First-principles data

transition-state theory on rev-vdW-DF2//r2SCAN+rVV10 run on amorphous Al2O3 film surface with an areal OH density of 7.2/nm², reaction [C4H12NSi]* + Mo(C6H6)2 → [C4H12NSi]Mo(C6H6)* + C6H6 at a full inhibitor layer of bis(dimethylamino)dimethylsilane (bound by SiMe2(NMe2)2 + H* → SiC4H12N* + C2H7N; 1.8 per nm²), less one molecule per cell,, cell footprint 1.11 nm², gas pressure set to 10 Pa (remark: not checked against measurements; a structure isn't fully relaxed; an unconfirmed saddle; one patch of a glass that a learned potential made; the slab has a lower form; with estimated vibrations) finished: log10 of the site-normalised net rate (s⁻¹) at 150 °C, parallel reactions not considered = -23.6, log10 of the site-normalised net rate (s⁻¹) at 250 °C, parallel reactions not considered = -18.9, log10 of the site-normalised net rate (s⁻¹) at 350 °C, parallel reactions not considered = -15.7
transition-state theory on r2SCAN+rVV10 run on clean Cu(111) surface, reaction Hf(NEtMe)4 → Hf(NEtMe)3* + NEtMe* (Hf(NEtMe)4 = tetrakis(ethylmethylamido)hafnium) at a full inhibitor layer of 3-hexyne (bound by hexyne → C6H9* + ½ H2; 2.7 per nm²), cell footprint 1.48 nm², gas pressure set to 10 Pa (remark: not checked against measurements; an unconfirmed saddle; the product can fall back, so it assumes a further step that takes 1 s; with estimated vibrations) finished: log10 of the site-normalised net rate (s⁻¹) at 150 °C, parallel reactions not considered = -30.6, log10 of the site-normalised net rate (s⁻¹) at 250 °C, parallel reactions not considered = -27.4, log10 of the site-normalised net rate (s⁻¹) at 350 °C, parallel reactions not considered = -25.6
transition-state theory on ωB97M-V//r2SCAN+rVV10 run on α-cristobalite SiO2(101) with 4.9 NH2 per nm², reaction aniline → NHPh* + H* (by N-H scission, opening one of the surface's Si-O bonds), 1.63 nm² cell, gas at 10 Pa (remark: r2SCAN+rVV10 missed its lab check on sticking probabilities; the product can fall back, so it assumes a further step that takes 1 s; the slab has a lower form; the surface is metastable, as it has a lower form; with estimated vibrations) finished: log10 of the site-normalised net rate (s⁻¹) at 150 °C, parallel reactions not considered = -22.7, log10 of the site-normalised net rate (s⁻¹) at 250 °C, parallel reactions not considered = -21.1, log10 of the site-normalised net rate (s⁻¹) at 350 °C, parallel reactions not considered = -20.0, log10 of the site-normalised net rate (s⁻¹) at 450 °C, parallel reactions not considered = -19.2
transition-state theory on HSE06-D3(BJ)//r2SCAN+rVV10 run on amorphous WO3 with 4.1 OH per nm² (a model of tungsten's native oxide), reaction O-H* + MoCp2H2 → O-MoH2(C5H5)* + CpH (MoCp2H2 = bis(cyclopentadienyl)dihydridomolybdenum), 1.46 nm² cell, gas at 10 Pa (remark: r2SCAN+rVV10 missed its lab check on sticking probabilities; one patch of a glass that a learned potential made) finished: log10 of the site-normalised net rate (s⁻¹) at 150 °C, parallel reactions not considered = -4.1, log10 of the site-normalised net rate (s⁻¹) at 250 °C, parallel reactions not considered = -1.4, log10 of the site-normalised net rate (s⁻¹) at 350 °C, parallel reactions not considered = -0.5, log10 of the site-normalised net rate (s⁻¹) at 450 °C, parallel reactions not considered = 0.1
transition-state theory on r2SCAN+rVV10 run on clean Pt(111) surface, reaction RuCp2 → Ru(C5H5)* + C5H5* (RuCp2 = bis(cyclopentadienyl)ruthenium), cell footprint 1.07 nm², gas pressure set to 10 Pa (remark: this method missed its lab check on sticking probabilities; a higher saddle may lie on the way; crowded by its periodic images; its electronic state is in doubt; the adsorbed molecule has a nearly broken bond) finished: log10 of the site-normalised net rate (s⁻¹) at 150 °C, parallel reactions not considered = 4.2, log10 of the site-normalised net rate (s⁻¹) at 250 °C, parallel reactions not considered = 4.1, log10 of the site-normalised net rate (s⁻¹) at 350 °C, parallel reactions not considered = 4.0, log10 of the site-normalised net rate (s⁻¹) at 450 °C, parallel reactions not considered = 3.7
transition-state theory on r2SCAN+rVV10 run on Si0.5Ge0.5(100)-(2×1) slab with one H adsorbed on each atom of the surface dimers, reaction Ge-H* + HfCl4 → Ge-Cl* + HfHCl3, cell footprint 1.22 nm², gas pressure set to 10 Pa (remark: this method missed its lab check on sticking probabilities; one random arrangement of the alloy; with estimated vibrations) finished: log10 of the site-normalised net rate (s⁻¹) at 150 °C, parallel reactions not considered = -10.8, log10 of the site-normalised net rate (s⁻¹) at 250 °C, parallel reactions not considered = -8.0, log10 of the site-normalised net rate (s⁻¹) at 350 °C, parallel reactions not considered = -6.5, log10 of the site-normalised net rate (s⁻¹) at 450 °C, parallel reactions not considered = -5.6
transition-state theory on r2SCAN+rVV10 run on clean Co(0001) surface, reaction MoOF4 → MoOF3* + F*, cell footprint 0.84 nm², gas pressure set to 10 Pa (remark: this method missed its lab check on sticking probabilities; no saddle was found; the adsorbed molecule has a nearly broken bond; the product can fall back, so it assumes a further step that takes 1 s) finished: log10 of the site-normalised net rate (s⁻¹) at 150 °C, parallel reactions not considered = 4.3, log10 of the site-normalised net rate (s⁻¹) at 250 °C, parallel reactions not considered = 4.2, log10 of the site-normalised net rate (s⁻¹) at 350 °C, parallel reactions not considered = 4.0, log10 of the site-normalised net rate (s⁻¹) at 450 °C, parallel reactions not considered = 2.1
transition-state theory on ωB97M-V//r2SCAN+rVV10 run on amorphous MoO3 with 4.1 OH per nm² (a model of molybdenum's native oxide), reaction AcOH → OAc* + H* (by O-H scission; AcOH = acetic acid), 1.46 nm² cell, gas at 10 Pa (remark: r2SCAN+rVV10 missed its lab check on sticking probabilities; a lower path may exist; one patch of a glass that a learned potential made; the product can fall back, so it assumes a further step that takes 1 s; with estimated vibrations) finished: log10 of the site-normalised net rate (s⁻¹) at 150 °C, parallel reactions not considered = -8.0, log10 of the site-normalised net rate (s⁻¹) at 250 °C, parallel reactions not considered = -9.2, log10 of the site-normalised net rate (s⁻¹) at 350 °C, parallel reactions not considered = -10.0, log10 of the site-normalised net rate (s⁻¹) at 450 °C, parallel reactions not considered = -10.6